Computed values

Calculations on CaTiO3 perovskite, 1 Ca replaced by K and 1 Ti replaced by Ta, 8 formula units (single SQS, zero stress, space group P1) with DFT-PBEsol (remark: not checked against measurements) yield a lowest optical phonon frequency ω(Γ) for the 40-atom cell with no LO-TO correction of 68 cm⁻¹ and a highest zone-centre optical phonon frequency in the 40-atom cell without LO-TO splitting of 839 cm⁻¹. With DFT-PBEsol, we obtain for the 16-formula-unit anatase TiO2 cell containing 1 Nd_Ti and 1 F_O (lowest in energy of the arrangements tried, cell shape and volume relaxed, space group P1) (remark: not checked against measurements) a lowest optical phonon frequency ω(Γ) for the 48-atom cell with no LO-TO correction of 52 cm⁻¹ and a highest zone-centre optical phonon frequency in the 48-atom cell without LO-TO splitting of 830 cm⁻¹. With DFT-PBEsol, we obtain for a perovskite (CaTiO3)_8 cell with La occupying 1 and Li occupying 1 of the Ca positions (cell relaxed to zero stress, most favorable configuration found, in space group Pm) (remark: not checked against measurements) a lowest optical phonon frequency ω(Γ) for the 40-atom cell with no LO-TO correction of 88 cm⁻¹ and a highest zone-centre optical phonon frequency in the 40-atom cell without LO-TO splitting of 802 cm⁻¹. Calculations on the 8-formula-unit BaTiO3 perovskite supercell with 2 Pb substituted for Ba (single quasirandom supercell with Cm symmetry at zero stress) with DFT-PBEsol (remark: not checked against measurements) yield a lowest optical phonon frequency ω(Γ) for the 40-atom cell with no LO-TO correction of 50 cm⁻¹ and a highest zone-centre optical phonon frequency in the 40-atom cell without LO-TO splitting of 776 cm⁻¹. Calculations on S-substituted rutile TiO2 (1 S_O per 16-f.u. cell) (stress-free, space group Fmm2) with DFT-PBEsol (remark: not checked against measurements; the rutile cell can't hold a distortion that may lower it) yield a lowest optical phonon frequency ω(Γ) for the 48-atom cell with no LO-TO correction of 36 cm⁻¹ and a highest zone-centre optical phonon frequency in the 48-atom cell without LO-TO splitting of 807 cm⁻¹. Calculations on TiO2 in the rutile structure with Ti partially replaced by Mg and Sb (2 and 4, respectively, in 12 formula units) (lowest arrangement found, stress-free, space group Pmmn) with DFT-PBEsol (remark: not checked against measurements) yield a lowest optical phonon frequency ω(Γ) for the 36-atom cell with no LO-TO correction of 48 cm⁻¹ and a highest zone-centre optical phonon frequency in the 36-atom cell without LO-TO splitting of 798 cm⁻¹. Calculations on a perovskite (BaTiO3)_8 cell with Mg occupying 1 and Nb occupying 2 of the Ti positions (minimum-energy configuration among those examined, no residual stress, sp. gr. Cm) with DFT-PBEsol (remark: not checked against measurements) yield a lowest optical phonon frequency ω(Γ) for the 40-atom cell with no LO-TO correction of 89 cm⁻¹ and a highest zone-centre optical phonon frequency in the 40-atom cell without LO-TO splitting of 788 cm⁻¹.